Calculated properties

r2SCAN on HSE06 geometries gives a defect pair of Al-site Ga and Al-site Hf in α-Al₂O₃ (defect charge 0, electron spin 1/2, point symmetry ~C3) (remark: this charge is never the stable one) a total spin-up minus spin-down population of the Al atoms of 0.02 electrons, a total spin-up minus spin-down population of the Ga atoms of 0.33 electrons, a total spin-up minus spin-down population of the Hf atoms of 0.21 electrons and a total spin-up minus spin-down population of the O atoms of 0.44 electrons.